First-principles data

Within optB86b-vdW, GeSeSnTe in P21/m, #11 is found to have a ΔE_f of -0.22 eV/atom.
Ca2LaNbO6 in R3, #146 was studied in GAM (remark: doubtful: it includes the strain energy of another functional's geometry), where its ΔE_f equals -2.68 eV/atom.
Within HSE06, CdLuZnZr in I4/mmm, #139 is found to have a ΔE_f of -0.22 eV/atom.
Cu4Cd2SiGeS8 in Pm was studied in HSE06, where its ΔE_f equals -0.61 eV/atom.
Within r2SCAN, Hg2S2Te3Zn3 in R3m, #160 is found to have a ΔE_f of -0.44 eV/atom.
Cl2FY in P63/mmc, #194 was studied in PET-MAD-S 1.6+D3(BJ) (machine-learned potential), where its ΔE_f equals -3.29 eV/atom.
CMgNi2Rh in P4/mmm, #123 was studied in PET-OMat-S (machine-learned potential), where its ΔE_f equals -0.22 eV/atom.
Within rVV10, Hg2Te3Zn in I212121, #24 (remark: doubtful: it includes the strain energy of another functional's geometry) is found to have a ΔE_f of -0.09 eV/atom.
Within SOGGA, In2Ga2AsSb2P in Pm is found to have a ΔE_f of -0.08 eV/atom.
HgMgP4Sn2 in I-4, #82 was studied in MS2 (remark: doubtful: it includes the strain energy of another functional's geometry), where its ΔE_f equals -0.19 eV/atom.
BaIn2Mg2Na in P-3m1, #164 was studied in LAK, where its ΔE_f equals -0.25 eV/atom.
La2Sn2S3OCl2 in Pm was studied in r2SCAN, where its ΔE_f equals -1.93 eV/atom.